Computed values

Task: estimate the r²SCAN result for Ta2WB2 (No. 127).
Answer: modulus of elasticity in shear 224 GPa and tensile modulus 539 GPa

Q: What does r²SCAN give for Mg11N (P-3m1)?
A: The modulus of elasticity in shear is 26 GPa and the tensile modulus is 66 GPa.